Calculated properties

Task: estimate the SevenNet-0 (machine-learned potential) result for a neutral antimony vacancy defect (next to 4 In) in In2GaSb3 (#156) (24-site supercell, all Δμ = 0 relative to the elemental phases).
Answer: formation energy 1.5 eV

Q: What does PET-OMat-S (machine-learned potential) give for MgY2NiCu (#65)?
A: The elastic Debye temperature is 269.8 K.